| Crystal | Space group | Case | Method | Remark | Result |
|---|---|---|---|---|---|
| Fe$_{3}$Al$_{2}$Si$_{3}$ | P-1, No. 2 | Fe-site Pd (Pd$_\text{Fe}$) (8-fold site), substituted fraction x = 1/12 | r2SCAN | - | a-axis lattice constant 4.602 Å; b 6.328 Å; cell length c 7.468 Å; avg. dopant–NN distance (8 neighbors) 2.545 Å; relative change in volume per atom 2.629 % |
| 6R-tantalum disulphide | - | S-site Ge (Ge$_\text{S}$) (site 3 of 4), substituted fraction x = 1/16 | vdW-DF-C09 | - | average DOS within approximately ±0.4 eV of the Fermi level 0.522 states/eV per atom |
| Sc$_{5}$S$_{6}$ | C2/m, No. 12 | Sc-site Y (Y$_\text{Sc}$) (site 3 of 3), substituted fraction x = 1/15 | HSE06 | - | average DOS within approximately ±0.4 eV of the Fermi level 0.321 states/eV per atom |
| Ca$_{2}$VIr$_{3}$ | P6$_{3}$/mmc, No. 194 | vanadium-site Mo (Mo$_\text{V}$), substituted fraction x = 1/6 | LDA | doubtful: it includes the strain energy of another functional's geometry | substitution energy E$_{sub}$ 0.49 eV |
| In$_{2}$GaPSb$_{2}$ | I-4m2, No. 119 | (100) face, 10.9-Å-thick slab | LDA | doubtful: it includes the strain energy of another functional's geometry | γ$_{surf}$ 0.59 J m⁻² |
| ScBiSe3 | P21/m | (010) surface, 7.9 Å film | HSE06 | - | calculated minimum direct energy gap 2.140 eV |
| ZrS$_{2}$Br$_{2}$ | - | neutral S antisite on the Br site (S$_\text{Br}$) in a sheet, supercell of 30 atoms | HSE06 | - | vertical height h between the lowest and highest atoms 3.983 Å; average outward breathing displacement of the defect's nearest neighbours -0.223 Å; maximum change in position of a host atom 0.381 Å |
| Ti$_{6}$Rh$_{7}$Al$_{16}$ | Fm-3m, No. 225 | neutral Al antisite on the Rh site (Al$_\text{Rh}$) (site 1 of 2), supercell of 29 atoms | SCAN | - | average DOS within approximately ±0.4 eV of the Fermi level 0.364 states/eV per atom |
| Ta$_{3}$As | I-4, No. 82 | (100) face, 12.9-Å-thick slab | r2SCAN+SOC | - | calculated band gap 0.00 eV |
| Cs2KIrH6 | Fm-3m | - | PBEsol | - | polycrystalline Poisson's ratio ν (Hill average) 0.281; longitudinal sound speed in the polycrystalline material 2.902 km s⁻¹; isotropic aggregate V$_{S}$ 1.600 km s⁻¹; Debye temperature derived from elastic moduli 207.9 K |
| IrCo7Ni2 | C2/m | (100) surface, 12.5 Å film | HISS | doubtful | E$_{vac}$ − E$_{F}$ 4.19 eV |
| Y$_{2}$Ni$_{2}$Se | R-3m, No. 166 | - | BEEF-vdW | doubtful: it includes the strain energy of another functional's geometry | formation energy -0.98 eV per atom |